Relaxed structures from a DFT study of these cases:
- the reaction Sc(Me2amd)* + H(Me2amd)(g) → Sc(Me2amd)2* + H* (on O) (Me2amd = N,N'-dimethylacetamidinate) at a top Sc atom (originally bonded to 5 O) on bare bixbyite Sc2O3(111)
- a top Sc atom (originally bonded to 5 O) carrying 1 Me2amd (the surface has 1 H on its O atoms; Me2amd = N,N'-dimethylacetamidinate) on bare bixbyite Sc2O3(111)
- a top Sc atom (originally bonded to 5 O) carrying 2 Me2amd (the surface has 2 H on its O atoms; Me2amd = N,N'-dimethylacetamidinate) on bare bixbyite Sc2O3(111)

They can include metastable forms and reference structures, such as a clean host or a free molecule. Learned potentials proposed many of the starting structures, and made any amorphous part.

A slab (C8H20N4O72Sc48), relaxed in r2SCAN+rVV10 with the first 34 atoms held:
152
Lattice="13.8763 0 0 6.9381 12.0172 0 0 0 27.5" pbc="T T F"
O 6.898 2.085 6
O 8.621 4.931 6
O 5.295 5.001 6
O 10.243 1.831 6.31
O 3.403 2.231 6.31
O 7.169 7.955 6.31
O 14.059 1.939 6.417
O 8.526 10.889 6.417
O 19.044 11.206 6.417
O 15.714 4.765 6.463
O 10.146 8.044 6.463
O 15.769 11.226 6.463
Sc 6.938 4.006 6.726
Sc 1.949 0.896 6.787
Sc 12.126 1.24 6.786
Sc 6.74 9.881 6.786
Sc 5.207 1.409 6.898
Sc 10.053 3.804 6.898
Sc 5.555 6.804 6.898
Sc 8.414 1.132 7.011
Sc 13.979 3.92 7.026
Sc 3.711 4.165 7.011
Sc 8.689 6.721 7.011
Sc 10.282 9.968 7.026
Sc 17.368 10.146 7.026
O 13.538 6.071 7.293
Sc 15.597 6.64 7.262
Sc 11.828 7.207 7.261
O 15.726 8.689 7.293
O 12.365 9.275 7.293
Sc 14.204 10.188 7.261
O 12.027 3.328 7.557
O 18.856 8.752 7.557
O 10.745 11.954 7.557
O 10.511 5.683 7.736
O 3.703 6.252 7.732
O 6.604 0.078 7.756
O 5.381 3.076 7.999
O 8.53 3.101 8.005
O 6.919 5.826 8.001
O 12.215 0.88 8.79
O 1.603 0.999 8.773
O 7.025 10.141 8.784
O 14.224 3.946 9.026
O 10.167 9.76 9.034
O 17.227 10.346 9.063
O 8.831 0.699 9.244
O 3.17 4.003 9.18
O 8.837 7.289 9.2
O 15.408 6.766 9.273
O 12.043 7.306 9.273
O 14.167 9.947 9.277
Sc 10.171 11.863 9.546
Sc 12.354 2.873 9.576
Sc 13.555 5.856 9.556
Sc 15.88 8.814 9.607
Sc 19.042 9.341 9.598
Sc 12.171 9.367 9.551
Sc 3.464 5.977 9.753
Sc 10.399 6.01 9.775
Sc 13.928 12.004 9.8
Sc 20.769 12.01 9.814
Sc 1.765 2.717 9.947
Sc 8.678 2.642 9.99
Sc 4.947 3.193 9.954
Sc 7.256 6.157 9.959
Sc 8.409 9.129 10.001
Sc 10.669 0.157 10.14
O 6.634 2.01 10.311
O 8.777 4.738 10.272
O 5.396 5.227 10.292
O 17.649 7.956 10.316
O 11.989 4.763 10.379
O 11.983 11.291 10.369
O 3.582 1.665 10.521
O 10.638 2.264 10.544
O 6.583 8.101 10.537
O 13.849 1.905 10.717
O 19.273 11.043 10.767
O 8.607 11.149 10.782
O 12.268 8.903 11.539
O 13.955 6.177 11.561
O 15.357 8.877 11.602
O 17.078 5.754 11.831
O 10.306 6.374 11.804
O 14.186 11.853 11.893
O 1.973 3.271 11.973
O 8.757 8.698 12.025
O 10.022 0.124 12.11
O 8.401 2.799 12.249
Sc 6.638 1.809 12.313
O 5.093 3.315 12.297
Sc 8.968 4.814 12.289
Sc 5.24 5.355 12.3
O 7.264 5.97 12.271
Sc 17.185 7.856 12.366
Sc 12.307 10.941 12.441
Sc 3.453 1.877 12.523
Sc 12.093 5.273 12.526
Sc 6.794 8.138 12.542
Sc 15.26 5.093 12.612
Sc 13.779 7.962 12.604
O 17.581 9.728 12.645
Sc 14.078 2.117 12.728
Sc 10.717 8.211 12.657
Sc 10.522 2.023 12.769
Sc 15.782 10.657 12.773
Sc 8.671 10.792 12.778
O 12.366 1.187 12.912
O 5.024 0.778 13.11
O 10.65 4.052 13.094
O 5.082 7.215 13.112
O 1.791 0.823 13.152
O 13.661 4.067 13.263
O 6.795 10.098 13.254
O 10.568 10.185 13.252
Sc 18.858 11.143 13.335
O 12.199 7.099 13.535
O 15.503 6.999 13.713
O 13.761 9.835 13.66
H 13.635 9.854 14.612
H 8.512 2.993 14.719
H 15.523 7.141 14.663
N 10.172 1.761 14.926
N 16.279 10.648 14.911
H 7.799 0.037 15.053
N 18.344 9.66 15.165
N 11.912 0.306 15.354
H 6.346 8.841 15.428
C 9.239 2.718 15.489
C 17.141 9.865 15.617
H 6.713 11.224 15.636
C 15.276 11.348 15.694
C 11.117 1.271 15.752
H 9.712 3.652 15.823
H 5.043 7.705 15.768
C 5.349 8.754 15.867
H 14.516 10.701 16.165
C 19.97 11.933 16.188
H 8.662 2.315 16.333
H 13.678 0.76 16.463
H 15.719 11.947 16.498
H 5.447 8.984 16.935
C 16.688 9.269 16.935
H 15.605 9.192 17.004
C 11.235 1.866 17.138
H 11.484 2.929 17.072
H 17.118 8.278 17.077
H 19.669 11.428 17.117
H 11.988 1.373 17.744
H 10.281 1.802 17.665
H 17.027 9.885 17.774

A slab (C8H20N4O72Sc48), relaxed in r2SCAN+rVV10 with the first 34 atoms held:
152
Lattice="13.8763 0 0 6.9381 12.0172 0 0 0 27.5" pbc="T T F"
O 6.898 2.085 6
O 8.621 4.931 6
O 5.295 5.001 6
O 10.243 1.831 6.31
O 3.403 2.231 6.31
O 7.169 7.955 6.31
O 14.059 1.939 6.417
O 8.526 10.889 6.417
O 19.044 11.206 6.417
O 15.714 4.765 6.463
O 10.146 8.044 6.463
O 15.769 11.226 6.463
Sc 6.938 4.006 6.726
Sc 1.949 0.896 6.787
Sc 12.126 1.24 6.786
Sc 6.74 9.881 6.786
Sc 5.207 1.409 6.898
Sc 10.053 3.804 6.898
Sc 5.555 6.804 6.898
Sc 8.414 1.132 7.011
Sc 13.979 3.92 7.026
Sc 3.711 4.165 7.011
Sc 8.689 6.721 7.011
Sc 10.282 9.968 7.026
Sc 17.368 10.146 7.026
O 13.538 6.071 7.293
Sc 15.597 6.64 7.262
Sc 11.828 7.207 7.261
O 15.726 8.689 7.293
O 12.365 9.275 7.293
Sc 14.204 10.188 7.261
O 12.027 3.328 7.557
O 18.856 8.752 7.557
O 10.745 11.954 7.557
O 6.604 0.082 7.748
O 10.507 5.684 7.734
O 3.706 6.25 7.727
O 5.385 3.073 7.999
O 8.53 3.102 8.006
O 6.924 5.829 8.002
O 12.212 0.879 8.786
O 1.607 1.002 8.776
O 7.036 10.129 8.787
O 14.222 3.941 9.028
O 10.167 9.77 9.04
O 17.227 10.345 9.064
O 8.834 0.7 9.236
O 3.174 3.998 9.176
O 8.841 7.294 9.211
O 15.411 6.759 9.274
O 12.037 7.307 9.279
O 14.156 9.953 9.273
Sc 10.169 11.873 9.537
Sc 12.355 2.872 9.577
Sc 13.554 5.853 9.566
Sc 15.878 8.808 9.624
Sc 19.031 9.326 9.611
Sc 12.168 9.355 9.57
Sc 3.472 5.984 9.756
Sc 10.401 6.002 9.767
Sc 13.935 12.013 9.768
Sc 20.76 12.012 9.796
Sc 4.944 3.194 9.946
Sc 8.682 2.64 9.988
Sc 1.764 2.729 9.969
Sc 7.26 6.155 9.963
Sc 8.417 9.131 10.011
Sc 10.674 0.148 10.143
O 6.636 2.011 10.312
O 8.778 4.734 10.276
O 5.416 5.211 10.293
O 17.639 7.951 10.326
O 11.969 4.751 10.362
O 11.996 11.302 10.358
O 3.585 1.66 10.526
O 10.635 2.255 10.546
O 6.604 8.101 10.557
O 13.848 1.9 10.721
O 19.274 11.037 10.753
O 8.596 11.159 10.79
O 13.905 6.167 11.545
O 12.188 8.95 11.588
O 15.319 8.915 11.581
O 17.115 5.705 11.805
O 10.301 6.38 11.802
O 14.193 11.857 11.876
O 1.983 3.252 11.996
O 10.034 0.112 12.118
O 8.8 8.77 12.083
Sc 6.628 1.82 12.313
O 8.388 2.793 12.26
O 5.1 3.288 12.322
Sc 8.964 4.799 12.292
Sc 5.234 5.344 12.304
O 7.277 5.981 12.278
Sc 17.108 7.793 12.441
Sc 12.432 10.947 12.367
Sc 3.442 1.879 12.523
Sc 12.118 5.251 12.52
Sc 6.773 8.113 12.555
Sc 14.078 2.135 12.735
Sc 15.273 5.171 12.653
Sc 13.896 7.894 12.723
Sc 10.745 8.118 12.675
O 17.563 9.694 12.667
Sc 10.537 2.019 12.772
Sc 15.795 10.635 12.77
Sc 8.537 10.814 12.763
O 12.37 1.178 12.915
O 5.008 0.711 13.11
O 10.646 4.047 13.075
O 5.082 7.196 13.113
O 1.792 0.799 13.188
O 13.653 4.063 13.246
O 6.746 10.1 13.251
Sc 18.794 11.142 13.37
O 10.537 10.213 13.52
O 15.497 6.987 13.551
O 12.191 7.062 13.557
O 13.769 9.849 13.674
H 10.742 10.689 14.332
H 13.767 9.898 14.633
H 8.537 2.995 14.753
N 10.226 1.799 14.937
N 16.309 10.722 14.897
H 7.808 0.094 14.996
N 18.323 9.672 15.198
N 11.941 0.32 15.375
H 6.292 8.768 15.421
C 9.309 2.774 15.496
C 17.116 9.897 15.624
H 6.681 11.156 15.685
C 15.299 11.436 15.657
C 11.174 1.312 15.761
H 9.786 3.732 15.751
H 4.945 7.693 15.786
C 5.3 8.725 15.879
H 14.556 10.791 16.16
C 19.983 11.919 16.215
H 8.799 0.053 16.437
H 8.785 2.413 16.392
H 13.739 0.72 16.452
H 15.57 8.912 16.753
H 5.434 8.953 16.944
C 16.577 9.306 16.905
H 11.466 3.015 17.042
C 11.32 1.936 17.131
H 19.664 11.466 17.164
H 17.202 8.501 17.278
H 12.148 1.522 17.696
H 10.408 1.791 17.716
H 16.513 10.074 17.682

A slab (C8H20N4O72Sc48), relaxed in r2SCAN+rVV10 with the first 34 atoms held:
152
Lattice="13.8763 0 0 6.9381 12.0172 0 0 0 27.5" pbc="T T F"
O 6.898 2.085 6
O 8.621 4.931 6
O 5.295 5.001 6
O 10.243 1.831 6.31
O 3.403 2.231 6.31
O 7.169 7.955 6.31
O 14.059 1.939 6.417
O 8.526 10.889 6.417
O 19.044 11.206 6.417
O 15.714 4.765 6.463
O 10.146 8.044 6.463
O 15.769 11.226 6.463
Sc 6.938 4.006 6.726
Sc 1.949 0.896 6.787
Sc 12.126 1.24 6.786
Sc 6.74 9.881 6.786
Sc 5.207 1.409 6.898
Sc 10.053 3.804 6.898
Sc 5.555 6.804 6.898
Sc 8.414 1.132 7.011
Sc 13.979 3.92 7.026
Sc 3.711 4.165 7.011
Sc 8.689 6.721 7.011
Sc 10.282 9.968 7.026
Sc 17.368 10.146 7.026
O 13.538 6.071 7.293
Sc 15.597 6.64 7.262
Sc 11.828 7.207 7.261
O 15.726 8.689 7.293
O 12.365 9.275 7.293
Sc 14.204 10.188 7.261
O 12.027 3.328 7.557
O 18.856 8.752 7.557
O 10.745 11.954 7.557
O 10.505 5.683 7.731
O 3.706 6.248 7.725
O 6.603 0.084 7.757
O 5.389 3.078 7.991
O 8.53 3.1 8.006
O 6.922 5.824 7.998
O 12.221 0.878 8.792
O 1.613 1.008 8.788
O 7.034 10.147 8.791
O 14.226 3.939 9.028
O 10.157 9.774 9.044
O 17.229 10.346 9.064
O 8.833 0.697 9.243
O 3.177 3.994 9.178
O 8.833 7.294 9.193
O 15.41 6.76 9.272
O 12.031 7.306 9.271
O 14.161 9.952 9.271
Sc 10.182 11.867 9.547
Sc 12.35 2.876 9.57
Sc 13.55 5.857 9.561
Sc 15.877 8.81 9.624
Sc 19.024 9.327 9.609
Sc 12.179 9.359 9.577
Sc 3.467 5.985 9.75
Sc 10.399 6.006 9.768
Sc 13.929 11.998 9.797
Sc 20.759 12.013 9.819
Sc 4.968 3.205 9.926
Sc 8.684 2.637 9.986
Sc 1.768 2.728 9.969
Sc 7.257 6.151 9.956
Sc 8.403 9.118 9.98
Sc 10.668 0.151 10.146
O 6.642 2.01 10.318
O 8.773 4.733 10.273
O 5.413 5.215 10.283
O 17.637 7.948 10.325
O 11.967 4.755 10.353
O 11.984 11.297 10.375
O 3.604 1.679 10.532
O 10.637 2.257 10.543
O 6.581 8.089 10.529
O 13.849 1.913 10.731
O 19.277 11.035 10.773
O 8.612 11.195 10.837
O 13.907 6.166 11.538
O 12.28 8.914 11.554
O 15.341 8.918 11.584
O 17.102 5.689 11.795
O 10.299 6.379 11.795
O 14.182 11.853 11.894
O 1.965 3.203 12.04
O 8.754 8.692 12.014
O 10.024 0.117 12.11
Sc 6.668 1.778 12.316
O 8.404 2.79 12.271
O 5.109 3.304 12.311
Sc 8.97 4.813 12.288
Sc 5.234 5.357 12.295
O 7.263 5.975 12.269
Sc 17.098 7.799 12.436
Sc 3.559 1.974 12.496
Sc 12.089 5.293 12.507
Sc 6.751 8.104 12.537
Sc 12.32 10.913 12.451
Sc 14.002 2.209 12.728
Sc 15.27 5.188 12.65
Sc 13.888 7.911 12.71
Sc 10.767 8.189 12.657
O 17.574 9.694 12.673
Sc 8.669 10.628 12.748
Sc 10.52 2.021 12.775
Sc 15.788 10.644 12.776
O 12.361 1.182 12.897
O 5.015 0.768 13.121
O 10.65 4.048 13.07
O 5.065 7.186 13.113
O 13.628 4.083 13.246
O 6.791 10.057 13.275
O 10.562 10.168 13.283
O 1.784 0.817 13.44
Sc 18.833 11.116 13.353
O 15.5 6.98 13.546
O 12.194 7.082 13.543
O 13.779 9.853 13.679
H 1.867 0.711 14.396
H 13.692 9.864 14.636
H 8.624 2.979 14.827
N 16.333 10.76 14.892
H 7.827 0.129 14.967
N 10.332 1.8 14.959
N 18.332 9.684 15.2
N 12.057 0.314 15.356
H 6.278 8.735 15.415
C 9.43 2.779 15.539
C 17.127 9.928 15.623
C 15.318 11.479 15.64
H 6.741 11.083 15.683
C 11.29 1.303 15.761
H 9.909 3.745 15.751
H 4.907 7.695 15.796
C 5.289 8.719 15.88
H 14.571 10.839 16.138
C 20.069 11.867 16.209
H 8.812 0.106 16.414
H 13.852 0.639 16.471
H 8.951 2.431 16.464
H 15.563 8.972 16.753
H 5.435 8.949 16.943
C 16.577 9.347 16.905
C 11.446 1.901 17.143
H 11.468 2.99 17.091
H 19.723 11.422 17.152
H 17.188 8.529 17.275
H 12.344 1.562 17.649
H 16.527 10.113 17.683
H 10.59 1.633 17.77

A slab (C8H20N4O72Sc48), relaxed in r2SCAN+rVV10 with the first 34 atoms held:
152
Lattice="13.8763 0 0 6.9381 12.0172 0 0 0 27.5" pbc="T T F"
O 6.898 2.085 6
O 8.621 4.931 6
O 5.295 5.001 6
O 10.243 1.831 6.31
O 3.403 2.231 6.31
O 7.169 7.955 6.31
O 14.059 1.939 6.417
O 8.526 10.889 6.417
O 19.044 11.206 6.417
O 15.714 4.765 6.463
O 10.146 8.044 6.463
O 15.769 11.226 6.463
Sc 6.938 4.006 6.726
Sc 1.949 0.896 6.787
Sc 12.126 1.24 6.786
Sc 6.74 9.881 6.786
Sc 5.207 1.409 6.898
Sc 10.053 3.804 6.898
Sc 5.555 6.804 6.898
Sc 8.414 1.132 7.011
Sc 13.979 3.92 7.026
Sc 3.711 4.165 7.011
Sc 8.689 6.721 7.011
Sc 10.282 9.968 7.026
Sc 17.368 10.146 7.026
O 13.538 6.071 7.293
Sc 15.597 6.64 7.262
Sc 11.828 7.207 7.261
O 15.726 8.689 7.293
O 12.365 9.275 7.293
Sc 14.204 10.188 7.261
O 12.027 3.328 7.557
O 18.856 8.752 7.557
O 10.745 11.954 7.557
O 6.597 0.069 7.73
O 10.502 5.677 7.743
O 3.706 6.267 7.716
O 5.377 3.084 7.984
O 8.522 3.11 7.992
O 6.923 5.822 7.994
O 12.213 0.867 8.778
O 1.588 0.973 8.785
O 7.032 10.131 8.793
O 14.194 3.938 9.035
O 17.253 10.331 9.04
O 10.164 9.771 9.057
O 8.811 0.703 9.196
O 3.153 4.02 9.154
O 8.848 7.284 9.213
O 15.418 6.806 9.291
O 12.041 7.294 9.29
O 14.185 9.954 9.297
Sc 12.348 2.885 9.571
Sc 15.905 8.839 9.635
Sc 19.068 9.297 9.574
Sc 12.181 9.359 9.598
Sc 10.179 11.887 9.611
Sc 13.581 5.866 9.677
Sc 3.466 5.991 9.724
Sc 6.934 0.005 9.751
Sc 10.415 6.007 9.779
Sc 20.805 12.004 9.806
Sc 1.748 2.726 9.946
Sc 8.625 2.65 9.95
Sc 4.914 3.2 9.94
Sc 7.254 6.128 9.939
Sc 10.65 0.14 10.011
Sc 8.429 9.131 10.015
O 6.618 2.028 10.247
O 8.78 4.732 10.276
O 5.378 5.256 10.291
O 17.665 7.975 10.348
O 11.974 4.734 10.405
O 11.995 11.296 10.373
O 6.603 8.056 10.497
O 3.556 1.723 10.575
O 10.587 2.224 10.556
O 13.773 1.861 10.737
O 19.267 11.029 10.794
O 8.586 11.164 10.851
O 13.931 6.166 11.641
O 12.339 8.897 11.561
O 15.638 9.07 11.708
O 17.053 5.735 11.771
O 10.317 6.336 11.841
O 14.177 11.966 11.826
O 15.684 3.256 11.875
O 17.094 11.901 11.959
O 8.772 8.653 12.06
O 8.379 2.781 12.201
O 5.151 3.345 12.168
Sc 6.569 1.84 12.272
Sc 8.98 4.809 12.291
Sc 5.184 5.353 12.313
O 7.222 5.906 12.312
Sc 17.028 7.642 12.405
Sc 6.805 8.042 12.493
Sc 12.341 10.924 12.531
Sc 10.332 1.975 12.619
Sc 12.128 5.285 12.566
Sc 10.795 8.193 12.645
Sc 3.476 2.198 12.674
Sc 13.994 2.247 12.719
Sc 15.51 10.831 12.761
Sc 15.36 5.081 12.887
Sc 13.893 8.012 12.858
Sc 8.63 10.612 12.878
O 12.216 1.308 12.968
O 6.618 9.964 12.968
Sc 19 11.345 12.959
O 4.964 0.86 13.099
O 10.623 3.938 13.102
O 5.002 7.287 13.073
O 10.584 10.164 13.204
O 1.733 0.905 13.316
O 13.619 4.077 13.355
O 15.546 7.021 13.611
O 12.21 7.101 13.586
O 13.856 9.971 13.591
O 3.021 3.877 14.021
H 1.705 0.611 14.245
N 9.096 0.602 14.438
N 17.255 10.659 14.441
H 7.879 2.29 14.491
H 18.365 8.887 14.564
H 3.23 3.979 14.952
C 8.088 1.416 15.114
N 8.309 10.726 15.14
C 16.439 11.522 15.086
N 20.117 11.8 15.092
C 17.679 9.466 15.183
H 7.152 0.875 15.294
H 11.754 1.287 15.27
H 16.841 8.812 15.449
H 10.23 9.97 15.374
C 7.213 11.175 15.759
C 12.304 0.606 15.918
C 9.328 10.086 15.97
H 8.438 1.818 16.071
H 18.23 9.728 16.093
H 9.023 9.091 16.325
H 14.873 10.763 16.29
C 15.873 11.185 16.439
H 11.563 0.033 16.497
H 12.856 1.224 16.636
H 9.589 10.676 16.856
H 16.47 10.452 16.97
H 8.834 0.055 17.058
C 7.106 10.991 17.262
H 7.468 10.006 17.552
H 19.959 11.1 17.61
H 7.718 11.723 17.797

A slab (C8H20N4O72Sc48), relaxed in r2SCAN+rVV10 with the first 34 atoms held:
152
Lattice="13.8763 0 0 6.9381 12.0172 0 0 0 27.5" pbc="T T F"
O 6.898 2.085 6
O 8.621 4.931 6
O 5.295 5.001 6
O 10.243 1.831 6.31
O 3.403 2.231 6.31
O 7.169 7.955 6.31
O 14.059 1.939 6.417
O 8.526 10.889 6.417
O 19.044 11.206 6.417
O 15.714 4.765 6.463
O 10.146 8.044 6.463
O 15.769 11.226 6.463
Sc 6.938 4.006 6.726
Sc 1.949 0.896 6.787
Sc 12.126 1.24 6.786
Sc 6.74 9.881 6.786
Sc 5.207 1.409 6.898
Sc 10.053 3.804 6.898
Sc 5.555 6.804 6.898
Sc 8.414 1.132 7.011
Sc 13.979 3.92 7.026
Sc 3.711 4.165 7.011
Sc 8.689 6.721 7.011
Sc 10.282 9.968 7.026
Sc 17.368 10.146 7.026
O 13.538 6.071 7.293
Sc 15.597 6.64 7.262
Sc 11.828 7.207 7.261
O 15.726 8.689 7.293
O 12.365 9.275 7.293
Sc 14.204 10.188 7.261
O 12.027 3.328 7.557
O 18.856 8.752 7.557
O 10.745 11.954 7.557
O 6.604 0.084 7.744
O 10.502 5.675 7.74
O 3.708 6.262 7.736
O 5.378 3.079 8.002
O 8.532 3.103 8.011
O 6.916 5.829 8.007
O 12.203 0.88 8.788
O 1.598 1.01 8.774
O 7.03 10.142 8.777
O 14.214 3.939 9.033
O 10.164 9.763 9.033
O 17.235 10.337 9.042
O 8.824 0.703 9.237
O 3.17 4.029 9.191
O 8.843 7.278 9.202
O 15.413 6.786 9.288
O 12.027 7.292 9.272
O 14.167 9.958 9.284
Sc 12.362 2.882 9.576
Sc 13.549 5.868 9.588
Sc 19.058 9.269 9.555
Sc 12.17 9.356 9.582
Sc 10.187 11.86 9.556
Sc 13.868 0.017 9.746
Sc 15.883 8.84 9.656
Sc 6.949 0 9.784
Sc 10.397 6.004 9.783
Sc 17.344 6.013 9.766
Sc 8.654 2.642 9.984
Sc 1.776 2.746 9.969
Sc 4.947 3.218 9.963
Sc 7.254 6.168 9.968
Sc 8.417 9.119 10.008
Sc 10.64 0.124 10.084
O 6.642 2.049 10.319
O 8.765 4.722 10.305
O 5.4 5.249 10.309
O 11.96 4.736 10.372
O 17.651 7.993 10.38
O 11.988 11.293 10.358
O 3.587 1.681 10.515
O 10.634 2.209 10.589
O 6.603 8.087 10.551
O 13.839 1.891 10.726
O 19.242 11.015 10.702
O 8.601 11.165 10.785
O 12.252 8.885 11.538
O 13.889 6.19 11.553
O 15.515 9.031 11.654
H 6.238 10.499 11.726
O 17.098 5.771 11.832
O 10.294 6.336 11.836
O 14.192 11.922 11.839
O 1.975 3.281 11.984
O 8.789 8.716 11.992
O 17.064 11.947 12.115
Sc 6.622 1.821 12.34
O 8.445 2.749 12.291
O 5.098 3.343 12.309
Sc 8.976 4.801 12.316
Sc 5.218 5.393 12.316
O 7.266 5.959 12.334
Sc 3.461 1.88 12.525
Sc 12.112 5.286 12.547
Sc 17.05 7.797 12.487
Sc 12.344 10.879 12.491
Sc 10.486 2.019 12.683
Sc 14.139 2.163 12.717
Sc 15.242 5.209 12.659
Sc 6.872 8.075 12.659
Sc 10.744 8.198 12.669
O 6.567 10.252 12.655
Sc 13.859 8.013 12.794
Sc 8.708 10.763 12.792
Sc 15.474 10.77 12.916
O 12.4 1.186 12.987
O 5.027 0.784 13.089
O 10.656 3.98 13.141
O 5.061 7.302 13.109
O 1.796 0.807 13.163
O 13.653 4.068 13.262
O 10.562 10.19 13.258
Sc 18.739 11.346 13.281
O 15.5 7.008 13.56
O 12.189 7.077 13.556
O 17.288 9.715 13.642
O 13.772 9.879 13.552
H 8.943 7.417 14.338
H 17.561 9.393 14.509
N 7.607 8.991 14.64
N 8.321 0.106 14.808
N 10.45 1.036 14.791
C 8.687 8.139 15.131
C 9.198 0.973 15.287
H 12.415 1.471 15.349
N 19.661 10.357 15.271
H 13.519 11.079 15.269
H 6.366 0.801 15.394
H 11.385 2.887 15.378
H 9.608 8.681 15.382
C 11.411 1.812 15.594
C 6.888 9.67 15.563
C 14.01 11.998 15.574
H 8.411 7.522 15.992
H 17.866 11.054 16.08
H 7.739 2.158 16.35
H 9.371 2.849 16.333
C 8.8 1.925 16.396
C 18.849 10.737 16.431
H 14.201 11.945 16.65
H 11.264 1.668 16.667
C 7.374 9.622 16.999
H 8.459 9.563 17.038
H 19.261 11.577 17.002
H 18.697 9.905 17.127
H 8.991 1.487 17.38
H 6.981 8.741 17.515
H 7.059 10.497 17.56

A slab (C8H20N4O72Sc48), relaxed in r2SCAN+rVV10 with the first 34 atoms held:
152
Lattice="13.8763 0 0 6.9381 12.0172 0 0 0 27.5" pbc="T T F"
O 6.898 2.085 6
O 8.621 4.931 6
O 5.295 5.001 6
O 10.243 1.831 6.31
O 3.403 2.231 6.31
O 7.169 7.955 6.31
O 14.059 1.939 6.417
O 8.526 10.889 6.417
O 19.044 11.206 6.417
O 15.714 4.765 6.463
O 10.146 8.044 6.463
O 15.769 11.226 6.463
Sc 6.938 4.006 6.726
Sc 1.949 0.896 6.787
Sc 12.126 1.24 6.786
Sc 6.74 9.881 6.786
Sc 5.207 1.409 6.898
Sc 10.053 3.804 6.898
Sc 5.555 6.804 6.898
Sc 8.414 1.132 7.011
Sc 13.979 3.92 7.026
Sc 3.711 4.165 7.011
Sc 8.689 6.721 7.011
Sc 10.282 9.968 7.026
Sc 17.368 10.146 7.026
O 13.538 6.071 7.293
Sc 15.597 6.64 7.262
Sc 11.828 7.207 7.261
O 15.726 8.689 7.293
O 12.365 9.275 7.293
Sc 14.204 10.188 7.261
O 12.027 3.328 7.557
O 18.856 8.752 7.557
O 10.745 11.954 7.557
O 6.605 0.085 7.745
O 10.502 5.675 7.74
O 3.708 6.262 7.736
O 5.378 3.079 8.002
O 8.532 3.102 8.011
O 6.916 5.83 8.007
O 12.202 0.88 8.788
O 1.599 1.01 8.773
O 7.032 10.141 8.775
O 14.213 3.94 9.032
O 10.164 9.763 9.034
O 17.234 10.336 9.042
O 8.825 0.703 9.239
O 3.17 4.029 9.191
O 8.843 7.278 9.203
O 15.412 6.785 9.288
O 12.027 7.292 9.272
O 14.166 9.958 9.285
Sc 12.362 2.882 9.576
Sc 13.548 5.868 9.588
Sc 19.058 9.269 9.554
Sc 12.17 9.356 9.583
Sc 10.188 11.86 9.556
Sc 13.868 0.016 9.744
Sc 15.882 8.839 9.655
Sc 6.95 -0.001 9.785
Sc 10.396 6.004 9.783
Sc 17.344 6.013 9.766
Sc 8.654 2.641 9.985
Sc 1.777 2.746 9.968
Sc 4.946 3.218 9.963
Sc 7.254 6.169 9.969
Sc 8.416 9.12 10.01
Sc 10.642 0.121 10.087
O 6.642 2.049 10.318
O 8.764 4.721 10.306
O 5.399 5.25 10.308
O 11.959 4.735 10.373
O 17.65 7.993 10.381
O 11.989 11.293 10.359
O 3.587 1.681 10.515
O 10.635 2.209 10.591
O 6.602 8.088 10.552
O 13.841 1.891 10.724
O 19.245 11.013 10.695
O 8.601 11.166 10.786
O 12.249 8.885 11.539
O 13.887 6.191 11.553
O 15.513 9.03 11.653
H 6.226 10.509 11.735
O 17.097 5.771 11.831
O 10.292 6.337 11.837
O 14.192 11.923 11.841
O 1.975 3.282 11.983
O 8.784 8.718 11.996
O 17.066 11.945 12.12
Sc 6.621 1.822 12.339
O 8.444 2.748 12.293
O 5.097 3.344 12.309
Sc 8.974 4.801 12.318
Sc 5.217 5.394 12.316
O 7.265 5.96 12.334
Sc 3.46 1.881 12.525
Sc 12.11 5.286 12.548
Sc 17.048 7.796 12.486
Sc 12.342 10.879 12.492
Sc 10.488 2.019 12.681
Sc 14.139 2.164 12.715
Sc 15.241 5.21 12.658
Sc 6.867 8.079 12.66
Sc 10.74 8.199 12.671
O 6.558 10.26 12.664
Sc 13.856 8.012 12.796
Sc 8.704 10.766 12.791
Sc 15.474 10.766 12.914
O 12.4 1.188 12.98
O 5.027 0.784 13.09
O 10.655 3.979 13.143
O 5.058 7.301 13.11
O 1.795 0.809 13.163
O 13.652 4.068 13.262
O 10.559 10.192 13.258
Sc 18.73 11.353 13.308
O 15.498 7.008 13.56
O 12.186 7.076 13.558
O 17.286 9.711 13.643
O 13.77 9.88 13.554
H 8.936 7.415 14.335
H 17.557 9.385 14.509
N 7.596 8.983 14.648
N 8.343 0.094 14.812
N 10.48 1.006 14.792
C 8.678 8.131 15.132
C 9.224 0.959 15.284
N 19.648 10.343 15.288
H 13.536 11.082 15.279
H 6.388 0.806 15.375
H 12.447 1.423 15.365
H 11.437 2.854 15.355
H 9.598 8.675 15.387
C 11.445 1.783 15.59
C 6.876 9.654 15.575
C 14.029 12.004 15.572
H 8.405 7.508 15.99
H 17.847 11.018 16.102
H 7.77 2.171 16.321
H 9.406 2.852 16.297
C 8.83 1.933 16.375
C 18.832 10.707 16.451
H 14.213 11.968 16.65
H 11.284 1.662 16.664
C 7.36 9.594 17.011
H 19.237 11.546 17.029
H 8.446 9.54 17.051
H 18.687 9.868 17.139
H 9.014 1.511 17.367
H 6.971 8.707 17.518
H 7.04 10.462 17.58
